{"formula": "SiO2(10-10) (α-quartz) hydroxylated with 7.6 vicinal silanols per nm²", "case": "C atom (bonded to 3 H and In; one of 3 alike) of intact adsorbed InMe3, at a coverage of 0.76/nm²", "xc": "r2SCAN ΔSCF on r2SCAN+rVV10 geometries", "remark": "not checked against measurements", "shift in carbon 1s binding energy from that of carbon bonded to 3 H and In in trimethylindium vapour [eV]": -0.40, "ΔBE_initial(C 1s) vs. C bonded to 3 H and In in gas-phase InMe3 [eV]": 0.31, "final-state (screening) part of the C 1s shift relative to C bonded to 3 H and In in gaseous InMe3 [eV]": -0.71}
{"formula": "hexagonal SiC", "sg": "No. 186", "case": "substitutional O on the C site at the Si core of the basal 90° Shockley partial dislocation, 4H polytype, Burgers vector 1/3⟨1-100⟩, line along ⟨11-20⟩, glide plane (0001), core structure: glide set, with the single-period reconstruction, one defect per 12.3 Å of line", "xc": "r²SCAN", "remark": "this method missed its lab check in Si; the clean core has a lower form, which was corrected for", "segregation energy from the bulk (charge state +2) to the dislocation core (charge state +1), Fermi level at mid-gap, sign chosen so that positive means attraction [eV]": 1.21, "defect–dislocation binding energy for q = +2, positive for attraction [eV]": 0.72, "defect–dislocation binding energy for q = +1, positive for attraction [eV]": 1.61, "defect–dislocation binding energy for q = 0, positive for attraction [eV]": 2.30}
{"formula": "near-interface interstitial H atom in the Al2O3-on-Al0.25Ga0.75N(0001) stack", "case": "in a-Al2O3, 4.8 Å from interface 1 with the Ga face (0001) of Al0.25Ga0.75N, relaxed with 1 O bond(s) at charge +1 and 1 Al bond(s) at charge -1", "xc": "HISS", "remark": "one site in one model; a metastable level in HSE06; the H stays a proton, with its electrons on the stack's own atoms; the same calculation in HSE06 missed its lab check", "thermodynamic charge transition level ε(0/-1) referenced to the Al0.25Ga0.75N valence band maximum [eV]": 2.19}
{"formula": "cubic AlOs", "sg": "No. 221", "case": "neutral missing Al atom (V_Al), Δμi ≤ 0 and vacancy E_f ≥ 0 as the only bounds on the rich limits, no limits from other compounds", "xc": "PBEsol on r2SCAN geometries", "remark": "not checked against measurements; the vacancy reconstructs", "energy of formation at Os-rich chemical potentials [eV]": 2.31, "energy of formation at Al-rich chemical potentials [eV]": 3.01}
{"formula": "Cu on the Sc site at the coincidence interface between Al3Sc(111) and N-terminated TaN(0001) in the WC structure", "case": "areal solute density 1/0.87 nm⁻², commensurate 1:4 surface cells, θ = 0°, ε(TaN) = -1.6%, -1.6%", "xc": "r²SCAN", "remark": "not checked against measurements; an idealized interface, with no sites tried inside the TaN; the conductor would break within itself first; the fracture surfaces are metastable", "free-surface segregation energy from a substitutional site in bulk Al3Sc (negative if bound), solute on the Al3Sc fracture surface [eV]": -0.56}
{"formula": "perovskite CaTiO3 with 4 Ca replaced by Na and 4 Ti by Nb in a supercell of 8 formula units", "case": "single SQS, relaxed to zero stress", "xc": "DFT-LDA", "remark": "not checked against measurements; the perovskite cell's tilts and polarity may come from its cation order", "ΔE vs. 0.5 CaTiO3 (perovskite) + 0.5 NaNbO3 (perovskite) [meV per formula unit]": 44.7}
{"formula": "hydroxylated (-111) surface of monoclinic HfO2 with 2.3 terminal and 2.3 bridging OH groups per nm²", "case": "O atom (in C8H20N2OTa; bonded to H and Ta, and to Hf of the surface) of the adsorbed product of the step O-Ta(NtBu)(NEt2)2* + H2O → O-Ta(NtBu)(NEt2)(OH)* + HNEt2 (earlier: Ta(NtBu)(NEt2)3 binds at O-H and loses NEt2 as HNEt2), at a coverage of 0.76/nm²", "xc": "r2SCAN+rVV10", "remark": "the product may have lower forms", "d(O–H) [angstrom]": 0.96, "d(O–Ta) [angstrom]": 2.05, "r(O_ads–Hf_surf) [angstrom]": 2.22, "z − z(top heavy atom of the adsorbate-free surface) [angstrom]": 0.3}
{"formula": "Si at the Σ19 (331)[1-10] symmetric tilt grain boundary in fcc Cu", "case": "one solute atom per 1.11 nm²", "xc": "GGA-PBEsol", "remark": "the same calculation in r2SCAN missed its lab check", "solute segregation energy to the lowest-energy site from a substitutional site in bulk Cu (negative if bound) [eV]": -0.21}
{"formula": "a-InGaZnO4 (low density, 5.53 g/cc)", "case": "hydroxyl's O at interstitial H (charge +1)", "xc": "LAK with a full core hole on r2SCAN geometries", "remark": "such values missed their lab check; a learned potential made the glass; some sites aren't minima in HSE06; some sites include a lasting rearrangement of the glass", "centre of gravity of the oxygen K-edge absorption spectrum in the range 528–548 eV (broadened by 1 eV, calibrated to the experimental ZnO peak), mean for the 4 sites with 1 In and 1 Ga nearest neighbours [eV]": 539.42, "normalized first moment of the O K-edge absorption spectrum over 528–548 eV (1 eV broadening, calibrated to the measured ZnO peak, 3-site average for O bound to 1 In, 1 Ga and 1 Zn) [eV]": 539.54, "site-averaged O K-edge onset shift ΔE_onset (37 sites, relative to the same atom in the defect-free cell) [eV]": 1.78, "O K-edge absorption onset shift relative to the same atom without the defect, minimum over 37 sites [eV]": 0.89, "change in onset energy of an atom's O K-edge absorption on introducing the defect, highest of 37 sites [eV]": 2.66, "spread (1 s.d.) of the X-ray absorption onset shift at the oxygen K edge among 37 sites [eV]": 0.40}
{"formula": "surface-hydroxylated (0001) α-Al2O3 (areal density of bridging OH = 15.3 nm⁻²)", "case": "C atom (in a molecule with no bond to the surface; bonded to 2 H, N and C; one of 4 alike) of intact adsorbed SiH2(NEt2)2, at a coverage of 0.73/nm²", "xc": "PBEsol ΔSCF on r2SCAN+rVV10 geometries", "remark": "its lab check passed, but had no case like this", "C 1s core ionization energy (relative to the vacuum level of the surface with no adsorbate, calibrated using one experimental peak) [eV]": 290.06}
{"formula": "bare Al(111)", "case": "surface Al atom (bonded to 3 Al, and to F and N of the adsorbate; 1.1 Å above the adsorbate-free surface's top heavy atom) beside reacted NF3 (split into N (on Al) and 3 × F (on Al)), coverage 0.91 per nm²", "xc": "r2SCAN+rVV10", "remark": "other products may be lower", "smallest bond length d(Al–Al) [angstrom]": 2.72, "longest Al–Al bond length [angstrom]": 2.85, "bond length between surface Al and adsorbate F [angstrom]": 1.66, "bond length between surface Al and adsorbate N [angstrom]": 1.88}
{"formula": "amorphous In2O3", "case": "O atom (bonded to 4 In; 3.62 Å from the defect) at interstitial H (charge -1; as a hydroxyl; nearest metals In at 2.6 Å, In at 2.7 Å, In at 2.8 Å, In at 2.8 Å and In at 2.9 Å)", "xc": "r²SCAN", "remark": "not checked against measurements; a learned potential made the glass; metals trap two of the electrons, and in HSE06 such forms are almost never as stable as charge +1; includes a lasting rearrangement of the glass; without the cell's charged background, about 0.2 eV higher per unit of positive charge; with the core hole its sign may differ", "initial-state O 1s core-level binding energy shift relative to the O average in the defect-free film [eV]": -0.12, "O 1s binding energy shift in the initial-state approximation, relative to the same atom without the defect [eV]": 0.00}
{"formula": "the product complex of the gas-phase ligand exchange Co(acac)2 + Si2H6 → CoH(acac) + CH3C(O)CHC(CH3)OSiH2SiH3", "case": "quartet; acac: acetylacetonate", "xc": "r2SCAN-D4//ωB97X-D3(BJ)", "remark": "not checked against measurements", "relative enthalpy ΔH at 298 K (isolated reactants taken as zero) [kJ/mol]": 75.7}
{"formula": "oxidation of Si(OH)2F-CH2SiH3 at its Si-C bond by HO2⁻ ion in water (cluster model of SiC or SiCO)", "case": "microsolvated by 3 additional H2O, c(etchant) = 1 mol/L, oxidation in multiple steps", "xc": "ωB97M-V/C-PCM//B3LYP-D4", "remark": "this method missed its lab check; the change with temperature is unreliable; probably too high, as this functional overestimates saddles with a long O-O bond", "log10 k (Eyring, per bond, k in s⁻¹, 80 °C, 1 M etchant)": -6.5}
{"formula": "individual W adatom at the Ru(0001) B-step with triangular microfacets", "xc": "RPBE", "remark": "the same calculation in r2SCAN+rVV10 missed its lab check on barriers; the adatom is metastable, as it's lower once it enters or rearranges the surface", "Ed on the upper terrace (hop mechanism) [eV]": 0.586, "edge-diffusion activation barrier at the lower step edge (hop mechanism) [eV]": 0.774, "Ea for step descent by hopping (initial state at the upper step edge) [eV]": 1.052, "additional step-edge barrier for hopping down, taken as descent saddle energy minus terrace saddle energy [eV]": 0.667, "downhill exchange barrier at the step, from the upper edge [eV]": 0.458, "Ehrlich–Schwoebel barrier for exchange (step-descent saddle energy minus terrace saddle energy) [eV]": 0.073}
{"formula": "reaction CpH* → (Cp)* + H* on Al/Cu-terminated η2-CuAl(001) (axes b < c < a)", "xc": "rev-vdW-DF2", "remark": "this method missed its lab check", "activation energy from the adsorbed reactant [eV]": 0.87, "energy of the activated complex relative to the reactant in the gas phase [eV]": -0.77}